Sc₂Hf₂BiSb (scandium hafnium bismuth antimonide) (space group I4mm, #107) was studied in rVV10, where its DOS within ~0.2 eV of EF equals 0.958 states/eV per atom.
Hf₂CrN₃ (hafnium chromium nitride) (space group Immm, #71) (+1.5% equibiaxial strain in (001), other strain components zero) was studied in GGA-PBEsol (remark: without LO-TO splitting), where its highest optical phonon frequency at Γ equals 608 1/cm.
CoCuPd₈ intermetallic (space group Cmmm, #65) (under 3 GPa) was studied in EAM (force field), where its V/N equals 13.9 Å^3/atom.
Within PET-MAD-S 1.6 (machine-learned potential), WSe₃ (tungsten selenide) (space group P2₁/c, #14) (remark: doubtful) is found to have a V/N of 22.6 Å^3/atom.
Within HSE, AlNiCu₂ intermetallic (space group Pmm2, #25) (using the IrNiCu₂ cell parameters) is found to have a DOS within ~0.2 eV of EF of 0.328 states/eV per atom and an avg. Fermi velocity vF of 7.529 10⁵ m/s.
Zr₃NbGa₂N₂ (zirconium niobium gallium nitride) (space group P3m1, #156) was studied in r2SCAN+SOC, where its formation energy per atom equals -1.14 eV per atom.
BeGeN2 (space group I-42d) (-0.8% biaxial strain in the (100) plane) was studied in PET-MAD-S 1.6 (machine-learned potential), where its κl,avg (300 K) equals 80.77 W m⁻¹ K⁻¹, its κ_lat ⊥ c at 300 K equals 79.79 W m⁻¹ K⁻¹, its κph ∥ c at 300 K equals 82.74 W m⁻¹ K⁻¹ and its isotopically pure lattice thermal conductivity κ_pure at 300 K, averaged over x, y and z equals 98.84 W m⁻¹ K⁻¹.
Within PET-OMat-S (machine-learned potential), InAl₂N₃ (indium aluminum nitride) (space group Imm2, #44) is found to have a κl,avg (300 K) of 73.20 W m⁻¹ K⁻¹ and an isotopically pure lattice thermal conductivity κ_pure at 300 K, averaged over x, y and z of 73.57 W m⁻¹ K⁻¹.
TaWMo₂S₈ (tantalum tungsten molybdenum sulfide) (space group P3m1, #156) (+0.5% equibiaxial strain in (0001)) was studied in HSE06+D3(BJ), where its calculated bandgap energy equals 0.00 eV.
Within GGA-PBEsol, Al₄P₃Sb (space group Amm2, #38) (uniaxial strain ε = -3.6% along [100]) is found to have a lowest ω_opt(Γ) (< 0 if imaginary) of 49.26 1/cm, a κl,avg (300 K) of 26.45 W m⁻¹ K⁻¹ and an isotopically pure lattice thermal conductivity κ_pure at 300 K, averaged over x, y and z of 26.72 W m⁻¹ K⁻¹.
LiRuCl6 (space group R-3) was studied in GGA-PBEsol (remark: not the ground state; without LO-TO splitting), where its highest optical phonon frequency at Γ equals 349 1/cm.
RbY₂TlS₄ (rubidium yttrium thallium sulfide) (space group P6̄m2, #187) was studied in PBEsol+SOC, where its formation energy per atom equals -1.71 eV per atom.
LaNbS4 (space group I41/a) was studied in LDA, where its calculated bandgap energy equals 1.22 eV.
Ta₅Pt intermetallic (space group Cmmm, #65) (using the V₅Pt cell parameters) was studied in HSE, where its lowest ω_opt(Γ) (< 0 if imaginary) equals 125.9 1/cm.
Within PET-OMAD-S (machine-learned potential), ZnGa₄As₄S (space group R3m, #160) is found to have a c44 of 31.70 GPa, a Hill-averaged Poisson ratio of 0.263, a polycrystalline P-wave velocity of 4.728 km s⁻¹, a polycrystalline transverse sound velocity of 2.681 km s⁻¹ and a θD from the mean sound velocity of 316.3 K.
Within LDA, TiIrRhSn intermetallic (space group I4̄m2, #119) is found to have a formation energy per atom of -0.68 eV per atom.